Computed values

formula  space group  case  functional  remark  result
Al2BAs3  P3m1  neutral As-on-Al antisite (site 1 of 2), 24-atom cell  DFT (PBEsol)  -  mean outward relaxation of the nearest neighbours around the defect 0.143 Å; maximum atomic displacement in the host lattice 0.303 Å
nickel monoaluminide  R-3m  Zn_{Al}, 1-in-16 replacement  DFT (PBEsol)  -  electronic density of states near the Fermi level (within about 0.4 eV) 0.500 states/eV per atom
Mg₂Cd₂CaZnO₆  Cm  -  DFT (r2SCAN)  -  maximum phonon frequency at Γ (simulation cell) 593.1 cm-1
ScGaO3  C2/m  -  DFT (PBE)  -  formation energy -2.70 eV/atom
ordered ZrSi₀.₅Ge₀.₅(010) surface  P2₁/m  7.7 Å thick film  PW91  doubtful: it includes the strain energy of another functional's geometry  surface formation energy 1.67 J m-2
Ta₃CN₂  Imm2  -  DFT (r2SCAN)  -  electronic density of states near the Fermi level (within about 0.4 eV) 0.387 states/eV per atom
rocksalt indium(III) nitride  Fm-3m  neutral Hᵢ, 32-atom cell, N-rich growth conditions  DFT (PBE)  doubtful: it includes the strain energy of another functional's geometry  formation energy 1.47 eV
AlCu(11-20) surface  R-3m  6.9 Å thick film  PET-OMat-S (machine-learned potential)  -  surface formation energy 1.23 J m-2
hexagonal chromium disilicide(0001) surface  -  4.2 Å thick film  DFT (PBE)  doubtful  surface formation energy 1.94 J m-2
SrZrO₂  R3m  -  MACE-MPA-0 (machine-learned potential)  -  atomic volume 18.1 Å^3/atom
rock-salt TiN  Fm-3m  neutral O interstitial, 32-atom cell, Ti-rich  DFT (r2SCAN)  -  formation energy 2.15 eV
GeSiCSn  R3m  -  revPBE+D3(BJ)  -  electronic density of states near the Fermi level (within about 0.4 eV) 0.056 states/eV per atom
Na2CuAgCo4O8  P-1  -  DFT (PBEsol)  doubtful: it relaxed to a cell whose proportions differ from the given one's by over 8%  directional harmonic mean hole mass ⟨1/mh*⟩⁻¹ 2.982 m₀; energy of mixing ΔE_mix (reference states: NaAgCo₂O₄ and NaCuCo₂O₄, both in space group C2/m) 9.322 meV per atom
NbWS2Te2  P3m1  Bi substituting for Te (next to 3 Nb), 25% Bi  DFT (PBEsol)  doubtful  electronic density of states near the Fermi level (within about 0.4 eV) 0.413 states/eV per atom
GaAlN2  Pmn21  (100) surface, 6.3 Å film  PBE+D3(BJ)  doubtful: it includes the strain energy of another functional's geometry  surface formation energy 2.36 J m-2
BaCuInH₆  F-43m  -  PBE+D4  -  electronic density of states near the Fermi level (within about 0.2 eV) 0.125 states/eV per atom
c-boron arsenide(110) surface  -  11.8 Å thick film  HSE06@PBE  -  ionization potential 5.45 eV
TiPtSi₂(010) surface  Pmn2₁  5.5 Å thick film  PBE+rVV10L  -  workfunction 4.18 eV
Si₅C₃Ge₂  Cm  neutral Ge_{Si} (site 5 of 5), calculated in a cell of 30 atoms  PBE+D3(BJ)  -  electronic density of states near the Fermi level (within about 0.4 eV) 0.215 states/eV per atom
ordered Hf₀.₅Ti₀.₅C  R-3m  neutral Ti_{Hf}, calculated in a cell of 28 atoms  DFT (r2SCAN)  -  mean outward relaxation of the nearest neighbours around the defect -0.044 Å; maximum atomic displacement in the host lattice 0.045 Å
Sc3InN4  P4/mmm  (110) surface, 11.4 Å film  r2SCAN+D3(BJ)-ATM  -  surface formation energy 1.42 J m-2
cadmium orthosilicate(010) surface  Pbam  9.7 Å thick film  PBEsol+D3  -  electron affinity χ 4.73 eV
ordered GaSe₀.₅S₀.₅  P3m1  two-dimensional structure, 3L  PBE+D3(BJ)  -  mean distance to the closest neighbouring atom 2.419 Å; height difference Δz between the highest and lowest atoms 20.42 Å; mean interlayer spacing ⟨d⟩ 7.837 Å
cubic boron phosphide(110) surface  -  4.8 Å thick film  DFT (r2SCAN)  doubtful: it includes the strain energy of another functional's geometry  surface formation energy 2.16 J m-2